Q: What does r2SCAN give for layered perovskite Sr2TiO4 (-3% equibiaxial strain in (001))?
A: The orientationally averaged effective hole mass (harmonic average) is 1.394 m_e, the strain energy is 24.59 meV per atom and the average in-plane normal stress (+ tensile, − compressive) is -10.02 GPa.